Crystal, Space group, System, observed, Method, Surface energy [J/m²]
(201̄)-oriented RhPd₂Te₄ surface, C2/m, Te termination above Pd, -, DFT-r2SCAN, 0.2
(102̄)-oriented C₄H₁₄F₂N₂O₁₀P₂U₂ surface, P1̄, OF termination above 2 H, -, r2SCAN+rVV10, 0.5
(101̄2)-oriented 4H-Mn₂SrBaO₆ surface, -, half a layer of O termination above Mn, -, r2SCAN+U, 1.3
(100)-oriented Ti3P-type Ta₃Si surface, -, Ta termination above Si and Ta, -, DFT-r2SCAN, 2.9
(111)-oriented AlY₃N surface, Pm3̄m, half a layer of N termination above Y₃Al, -, DFT-r2SCAN, 1.6
Ca6Te5Se, C2/m, "(10-1) surface, ending in Ca over Ca4Te5Se", -, r2SCAN+rVV10, 0.5
LaNb3O9, P21/m, "(001) surface, ending in 2 O over La", -, DFT-r2SCAN, 1.3
(110)-oriented InNb₃ surface, Pm3̄n, half a layer of In termination above Nb, -, DFT-r2SCAN, 2.2
(001)-oriented TiErGe surface, P4/nmm, Er termination above Ge, -, DFT-r2SCAN, 0.9
(100)-oriented Rh2O3(II)-type diiron trioxide surface, -, O termination above Fe, "Fe2O3 (haematite, R-3c): mean surface energy 1.357 J/m² (surface free energy in vacuo)", r2SCAN+U, 1.2
(101)-oriented CoBiBa₂O₆ surface, I4/mmm, half a layer of Co termination above O, -, DFT-r2SCAN, 0.9
(131)-oriented Y₅LaSb₆ surface, C2/m, Y5LaSb6 termination above Y5LaSb6, -, r2SCAN+rVV10, 0.7
(010)-oriented CuCa₂F₈ surface, C2/m, 2 F termination above Ca₂CuF₄, -, DFT-r2SCAN, 0.3
(112̄0)-oriented AlZnAsSe surface, R3m, AlZnAsSe termination above AlZnAsSe, -, DFT-r2SCAN, 0.6
(011)-oriented Co₂TaB surface, P2₁/c, B termination above Co, -, DFT-r2SCAN, 3.0
(101̄0)-oriented Sr₅As₃H surface, P6₃/mcm, As termination above Sr, -, r2SCAN+rVV10, 1.0
Mg3Nb2O8, Cmce, "(110) surface, ending in O over half a plane of O and MgNbO", -, DFT-r2SCAN, 1.1
(001)-oriented Rh₂NiLa₂ surface, Cmce, half a layer of Ni termination above La, -, DFT-r2SCAN, 1.2
Ca3V2O8, C2/m, "(001) surface, ending in Ca over 3 O", -, DFT-r2SCAN, 0.9
(100)-oriented PdGeSeS₂ surface, C2/m, S termination above S and Pd, -, r2SCAN+rVV10, 0.2
(001)-oriented La₆N₃SeS₂ surface, C2/m, half a layer of Se termination above La, -, DFT-r2SCAN, 1.1
(010)-oriented LaBaSi₂ surface, Cmcm, Ba termination above 2 Si, -, DFT-r2SCAN, 0.5
(100)-oriented ZnNi₃La₃ surface, Cmcm, ZnNi3La3 termination above ZnNi3La3, -, DFT-r2SCAN, 1.1
(0001)-oriented AlB2-type Ga₂Ba surface, -, half a layer of Ba termination above 2 Ga, -, DFT-r2SCAN, 0.8